## In3GaSe4 (Pm), sheet, 2 layers
r2SCAN+D3(BJ) results
remark: doubtful
ionization energy: 5.98 eV

## Ba4SbTe2Br (I4/mmm, No. 139), (100) surface, thickness t = 6.9 Å
SCAN results
ionization energy: 3.46 eV

## SrCrO4 (I41/a), (001) surface, 9.2 Å film
DFT-PBEsol results
ionization energy: 7.04 eV

## Y2GeCl2 (R-3m, No. 166), 2D slab, 3 layers thick
vdW-DF results
ionization energy: 4.24 eV